{"compound": "Nb3HfCN3", "space_group": "I4mm", "method": "PBEsol", "V/N [Å³ per atom]": 10.9}
{"compound": "W₂Mo₂Si₇Ge", "space_group": "I4mm, no. 107", "system": "at 1.5 GPa", "method": "r2SCAN", "remark": "without LO-TO splitting", "top zone-centre optical mode [cm^-1]": 441}
{"compound": "Pt₇Ni₂", "space_group": "P-31m, no. 162", "system": "at 7.5 GPa", "method": "r2SCAN", "mean density of states in a window of roughly ±0.2 eV centred on EF [states/eV per atom]": 0.877, "DOS spin polarization near EF [%]": -29.31, "maximum site-projected spin moment [μ_B]": 1.197}
{"compound": "Ba₂AgCu", "space_group": "R3m, no. 160", "system": "(11-20) biaxial strain, ε∥ = -3%, ε⊥ = 0", "method": "r2SCAN", "mean density of states in a window of roughly ±0.2 eV centred on EF [states/eV per atom]": 0.684, "average vF [10⁵ m/s]": 3.681, "elastic strain energy [meV/atom]": 9.173, "mean in-plane stress (negative in compression) [GPa]": -1.327}
{"compound": "PtNiCuAl₃", "space_group": "P4mm, no. 99", "method": "r2SCAN-L", "V/N [Å³ per atom]": 13.1}
{"compound": "Ag₂InGaBr₄I₄", "space_group": "P1, no. 1", "method": "PBEsol", "conduction-band effective mass [mₑ]": 0.43}
{"compound": "Ba₂Cu₂CoO₂S₂", "space_group": "I4/mmm, no. 139", "system": "at 3 GPa", "method": "PET-OMat-S (machine-learned potential)", "remark": "doubtful: it relaxed to a cell whose proportions differ from the given one's by over 8%", "V/N [Å³ per atom]": 17.1}
{"compound": "InGaSeTe", "space_group": "P3m1, no. 156", "system": "(0001) plane strained biaxially by -0.5%", "method": "r2SCAN+D4+SOC", "computed minimum vertical band gap [eV]": 0.418}
{"compound": "Nb₅Mo₃", "space_group": "P4/mmm, no. 123", "system": "(100) plane strained biaxially by +1%", "method": "r2SCAN+D3(BJ)-ATM", "mean density of states in a window of roughly ±0.2 eV centred on EF [states/eV per atom]": 0.779, "elastic strain energy [meV/atom]": 4.578, "mean in-plane stress (negative in compression) [GPa]": 4.051}
{"compound": "CrMn2Pd", "space_group": "Fm-3m", "method": "r2SCAN", "remark": "without LO-TO splitting", "top zone-centre optical mode [cm^-1]": 251}
{"compound": "Pd₅Sn₇", "space_group": "I4mm, no. 107", "system": "-4.5% strain applied along the [100] axis", "method": "LDA", "mean density of states in a window of roughly ±0.4 eV centred on EF [states/eV per atom]": 0.382}
{"compound": "W₂RuNi", "space_group": "Pmm2, no. 25", "method": "HSE06", "elastic-constant Debye temperature TD [K]": 349.2}
{"compound": "AtCl₃", "space_group": "Cmc2₁, no. 36", "system": "under +1.8% shear between [100] and [001]", "method": "HSE06+D3", "remark": "doubtful: it relaxed to a cell whose proportions differ from the given one's by over 8%", "computed minimum vertical band gap [eV]": 2.524, "elastic strain energy [meV/atom]": 0.084, "shear stress [GPa]": 0.043}
{"compound": "CdHg₄Se₃Te₂", "space_group": "Imm2, no. 44", "system": "(001) plane strained biaxially by +1.6%", "method": "r2SCAN", "elastic strain energy [meV/atom]": 1.745, "mean in-plane stress (negative in compression) [GPa]": 0.553}
{"compound": "Zr₄Ta₄HgAu₃", "space_group": "I4mm, no. 107", "method": "r2SCAN", "ΔEf [eV/atom]": -0.28}
{"compound": "beta-Cr2N", "space_group": "P-31m", "method": "PET-OMat-S (machine-learned potential)", "remark": "without LO-TO splitting", "top zone-centre optical mode [cm^-1]": 661}